Simulation summary

monoclinic InGaZnO4 [No. 10], defect pair of a vacancy on the zinc sublattice and interstitial hydrogen, with its cations ordered, in its lowest form at each charge / HSE06 (remark: not checked against measurements) / defect relaxation volume in charge state -1 at E_F = E_VBM: -2.9 Å³ / relaxation volume of the defect with charge -1, electron chemical potential at the CBM: -6.6 Å³ / ∂E^f/∂ε_biax, (001) plane, tensile ε > 0, q = -1, E_F = VBM: -115 meV/% / first derivative of the defect formation energy with respect to tensile strain, [100] uniaxial stress, q = -1, Fermi level pinned at the top of the valence band: -34 meV/%
alpha-Al2O3 [R-3c], F on O's site next to N on O's site, in its lowest form at each charge / HSE06 (remark: the pair may not be bound; not checked against measurements) / defect relaxation volume in charge state +2 at E_F = E_VBM: 6.2 Å³ / relaxation volume of the defect with charge +2, electron chemical potential at the CBM: 22.7 Å³ / ∂E^f/∂ε_biax, (001) plane, tensile ε > 0, q = +2, E_F = VBM: -35 meV/% / rate of change of the formation energy with uniaxial-stress tensile strain along [100], q = +2, Fermi energy at the valence band edge, lowest value over orientations: -22 meV/% / max. dE_f/dε over orientations (uniaxial stress ∥ [100], tensile ε > 0, q = +2, E_F = E_VBM): 5 meV/%
rock-salt TiN [Fm-3m], H on N's site / r2SCAN (remark: not checked against measurements) / defect relaxation volume: -0.4 Å³ / dE_f/dε for biaxial strain in the (001) plane, tension positive: 12 meV/% / strain derivative of the defect formation energy under uniaxial tension along [100]: 5 meV/%
cubic RhSi [No. 198], silicon antisite on the rhodium site / r2SCAN / relaxation volume in a 216-site supercell: 4.4 Å³ / nearest defect atom–Si distance: 2.58 angstrom / Bader charge of the Si defect atom: 0.43 e
hexagonal La2O3 [P-3m1], Sn on La's site, in its lowest form at each charge / HSE06 (remark: not checked against measurements) / defect relaxation volume in charge state +1 at E_F = E_VBM: -1.1 Å³ / relaxation volume of the defect with charge +1, electron chemical potential at the CBM: -0.2 Å³ / ∂E^f/∂ε_biax, (001) plane, tensile ε > 0, q = +1, E_F = VBM: 138 meV/% / rate of change of the formation energy with uniaxial-stress tensile strain along [100], q = +1, Fermi energy at the valence band edge, lowest value over orientations: 19 meV/% / max. dE_f/dε over orientations (uniaxial stress ∥ [100], tensile ε > 0, q = +1, E_F = E_VBM): 26 meV/%
tetragonal CuAl2 [No. 140], substitutional F (F_Cu) in the off-centre configuration / r2SCAN / relaxation volume in a 192-site supercell: 5.2 Å³ / nearest defect atom–Al distance: 1.81 angstrom / off-center displacement of the F defect atom: 1.48 angstrom
alpha-quartz SiO2, palladium replacing silicon, in its lowest form at each charge / r2SCAN (remark: not checked against measurements) / defect relaxation volume in charge state -1 at E_F = E_VBM: 15.9 Å³ / relaxation volume of the defect with charge -1, electron chemical potential at the CBM: 0.9 Å³
Au [Fm-3m], Cr on Au's site / r2SCAN / relaxation volume in a 216-site supercell: -2.0 Å³ / nearest defect atom–Au distance: 2.88 angstrom / Bader charge of the Cr defect atom: 1.03 e / local magnetic moment of the Cr defect atom, positive when parallel to the cell's total moment: 3.83 Bohr magnetons
tetragonal MoSi2 [No. 139], phosphorus replacing silicon / r2SCAN / relaxation volume in a 225-site supercell: -0.6 Å³ / nearest defect atom–Mo distance: 2.55 angstrom / Bader charge of the P defect atom: -0.76 e
β-Si3N4, defect pair of boron replacing silicon and a silicon antisite on the nitrogen site, in its lowest form at each charge / DD-r²SCAN (remark: not checked against measurements) / defect relaxation volume in charge state +2 at E_F = E_VBM: 4.7 Å³ / relaxation volume of the defect with charge +2, electron chemical potential at the CBM: 9.2 Å³ / ∂E^f/∂ε_biax, (001) plane, tensile ε > 0, q = +2, E_F = VBM: -358 meV/% / rate of change of the formation energy with uniaxial-stress tensile strain along [100], q = +2, Fermi energy at the valence band edge, lowest value over orientations: -173 meV/% / max. dE_f/dε over orientations (uniaxial stress ∥ [100], tensile ε > 0, q = +2, E_F = E_VBM): 35 meV/%
4H-SiC [No. 186], interstitial helium, in the lowest form on its migration path / PBEsol (remark: a rival form or path lies close; not checked against measurements) / relaxation volume of the defect with charge 0: 3.3 Å³
ferroelectric orthorhombic HfO2, defect pair of carbon replacing oxygen and interstitial hydrogen, in its lowest form at each charge / r2SCAN (remark: not checked against measurements) / defect relaxation volume in charge state +1 at E_F = E_VBM: 6.4 Å³ / relaxation volume of the defect with charge +1, electron chemical potential at the CBM: 8.2 Å³ / ∂E^f/∂ε_biax, (001) plane, tensile ε > 0, q = +1, E_F = VBM: -91 meV/% / first derivative of the defect formation energy with respect to tensile strain, [100] uniaxial stress, q = +1, Fermi level pinned at the top of the valence band: 12 meV/%
GaN, defect pair of fluorine replacing nitrogen and interstitial hydrogen, in its lowest form at each charge / r2SCAN (remark: the pair may not be bound; not checked against measurements) / defect relaxation volume in charge state +3 at E_F = E_VBM: 13.5 Å³ / relaxation volume of the defect with charge +3, electron chemical potential at the CBM: 30.6 Å³ / ∂E^f/∂ε_biax, (001) plane, tensile ε > 0, q = +3, E_F = VBM: -334 meV/% / rate of change of the formation energy with uniaxial-stress tensile strain along [100], q = +3, Fermi energy at the valence band edge, lowest value over orientations: -132 meV/% / max. dE_f/dε over orientations (uniaxial stress ∥ [100], tensile ε > 0, q = +3, E_F = E_VBM): -98 meV/%
orthorhombic NiSi [No. 62], silicon diffusion via vacancies, self-diffusion, axes b < a < c / r2SCAN / defect relaxation volume in the ground state: -5.1 Å³ / relaxation volume ΔV_rel at the transition state: -0.1 Å³
zircon-type ZrSiO4, nitrogen replacing oxygen, in its lowest form at each charge / DD-r²SCAN (remark: not checked against measurements) / relaxation volume of the defect with charge 0: 2.7 Å³
CuAu-I ordered In0.5Ga0.5As [No. 115], defect pair of silicon replacing gallium and a vacancy on the indium sublattice, an ordered alloy, in its lowest form at each charge / r2SCAN (remark: not checked against measurements) / relaxation volume of the defect with charge 0: -28.5 Å³ / slope of the defect formation energy versus biaxial strain in the (001) plane (tensile positive) for charge state 0: 215 meV/% / lower limit over orientations of the formation energy vs. tensile strain slope, [100] uniaxial stress in the tetragonal setting, charge 0: 97 meV/% / maximum strain derivative of the defect formation energy over orientations, uniaxial tension along [100] of the tetragonal cell, charge state 0: 115 meV/%